Calculated properties

| crystal | space group | method | energy above hull (E_hull) [meV per atom] | cohesive energy of the solid [eV/atom] | ρ [g cm⁻³] |
|---|---|---|---|---|---|
| C₅H₁₂ClNO | P2₁/c | r²SCAN+rVV10 | 144 | 4.10 | 1.40 |